DFT results

Crystal & System & Method & Remark & Result \\
\hline
gaseous WClBr2 & name: dibromochlorotungsten & ωB97M-V//ωB97X-D3(BJ) & - & proportion of W 5d character in the extra electron's orbital in the optimised anion structure 63 %; proportion of Br 4p character in the extra electron's orbital in the optimised anion structure 22 %; proportion of W 6s character in the extra electron's orbital in the optimised anion structure 6 %; proportion of Cl 3p character in the extra electron's orbital in the optimised anion structure 4 %; share of the attached electron's orbital in the relaxed anion not accounted for by the isolated atoms' occupied shells 4 %; r$_{rms}$ (added-electron orbital, anion at its optimized geometry) 1.9 angstrom \\
c-indium sesquioxide & In vacancy (VIn), indium site having 6 oxygen neighbours, mean distance 2.18 Å, excess of spin-up over spin-down worth 1 μB at charge -2 and 0 μB at charge -3, charge -2 relaxed to a metastable form & r2SCAN & one charge is never the lowest (negative U); the host also self-traps holes; such barriers missed their lab check, and real ones can be far lower & nonradiative hole capture barrier in the Marcus approximation, charge state -3 before capture 0.36 eV \\
gaseous GeH2(py)⁺ & doublet, cation of: dihydrido(pyridine)germanium & ωB97X-D3(BJ) & - & energy of zero-point vibrations 2.917 eV \\
the gas-phase protolysis SiH(CH3)3 + HI → SiHI(CH3)2 + CH4 & - & PBE0-D3(BJ)//ωB97X-D3(BJ) & the same calculation in ωB97M-V missed its lab check on activation energies & ΔH‡ (298 K, singlet path, vs. separated reactants) 119.1 kJ mol⁻¹ \\
the reaction SiF4* → SiF3* + F* on Mo(111) & - & rev-vdW-DF2 & not checked against measurements & ΔE of reaction with adsorbates at infinite separation -1.59 eV \\
amorphous In-Ga-Zn-O (In:Ga:Zn = 2:1:1) & O atom (neighbours Zn at 1.96 Å (which has 4 O), Zn at 1.99 Å (4 O), In at 2.15 Å (6 O), In at 2.16 Å (6 O)), lower-energy rearrangement of defect-free quenched sample 4, with a broadening of 1 eV, photon energies calibrated to the peak measured for ZnO & LAK with a full core hole on r²SCAN geometries & such values missed their lab check; a learned potential made the glass & oxygen K-edge XAS onset (0.25 Mb cross-section threshold) 531.97 eV; centre of gravity of the oxygen K-edge X-ray absorption spectrum over 528–548 eV 538.43 eV; O K-edge XANES peak energy (peak 1 of 4) 533.7 eV; O K-edge absorption peak energy (2nd of 4 peaks) 535.6 eV; hν at O K-edge XAS peak 3 of 4 539.8 eV; position of the 4th of 4 absorption peaks at the O K edge 546.2 eV \\
bare (111)-oriented copper surface & ordered monolayer of the phosphonic acid C6H6F9O3P (R-PO(OH)2 → RPO3H* + ½ H2, R = 1H,1H,2H,2H-perfluorohexyl), surface density 3.04 molecules per nm², 1 in each cell & optB88-vdW on rev-vdW-DF2 geometries & this kind of calculation missed its lab check; such changes were mostly too negative; noisy by about 0.05 eV & overlayer-induced change in work function ΔW 0.42 eV \\
aminated m-HfO$_{2}$(001) surface with bridging NH$_{2}$ and bridging OH coverages of 3.8 and 3.8 nm⁻², respectively & C atom (in C6H18HfN3; bonded to 3 H and N; one of 6 alike) of the adsorbed product of the step N-H* + Hf(NMe2)4 → N-Hf(NMe2)3* + HNMe2, adsorbate coverage of 0.95 per nm² & PBEsol ΔSCF on r²SCAN+rVV10 geometries & not checked against measurements; the surface is metastable, as it has a lower form; the product may have lower forms & ΔE$_{B}$(C 1s) vs. C bonded to 3 H and 1 N in Hf(NMe2)4(g) -1.27 eV \\
sphalerite-structure GaN:Er (50 at.% of cations) & unstressed, disorder represented by a single Ga$_{24}$Er$_{24}$N$_{48}$ quasirandom cell & r²SCAN+rVV10 & not checked against measurements & relative energy with respect to the wurtzite phase 122.4 meV per formula unit \\
gas-phase reaction Sb(NEtMe)3 → Sb(NHMe)(NEtMe)2 + C2H4 & - & transition-state theory on ωB97M(2)//PBE0-D3(BJ) & not checked against measurements & decadic logarithm of k∞ in s⁻¹ at a temperature of 200 °C -15.9; decadic logarithm of k∞ in s⁻¹ at a temperature of 300 °C -10.8; decadic logarithm of k∞ in s⁻¹ at a temperature of 400 °C -7.2 \\
Cu diffusion along the (21-31) twin boundary in hcp Ru & - & RPBE & the same calculation in r2SCAN missed its lab check & diffusion barrier of the Cu_RuV_Ru pair along [$\bar{1}$2$\bar{1}$$\bar{3}$] 1.62 eV; migration barrier of the pair of substitutional Cu and a vacancy on Ru sites (in the plane, perpendicular to [-12-1-3]) 1.62 eV; activation energy for migration of the Cu interstitial or interstitialcy along [$\bar{1}$2$\bar{1}$$\bar{3}$] 1.16 eV; migration barrier of the Cu interstitial or interstitialcy (in the plane, perpendicular to [-12-1-3]) 1.69 eV \\
4H-carborundum & Na-for-C substitution (NaC), Wyckoff 2b site, 4-fold coordinated by Si, mean neighbour distance 1.88 Å & DD-RSH-CAM & a further charge may be stable & most positive thermodynamically stable charge state 3 e; lowest thermodynamically stable charge state -1 e \\